germanium (Ge) (#194) was studied in GGA-PBEsol, where its lowest zone-centre optic mode frequency (negative when imaginary) equals -41.10 cm⁻¹.

ordered Ge<sub>0.5</sub>Si<sub>0.5</sub>O<sub>2</sub> (#5) (+1.2% uniaxial strain along [100]) was studied in GGA-PBE, where its volume equals 16.4 Å³ per atom.